| compound | method | remark | energy of formation from Ru(s), HF(g), PH₃(g) and H₂(g) [eV] |
|---|---|---|---|
| Ru(0001) with adsorbed RuH(PF₂)(PF₃) | r²SCAN+rVV10//rev-vdW-DF2 | the same calculation in rev-vdW-DF2 missed its lab check | -5.78 |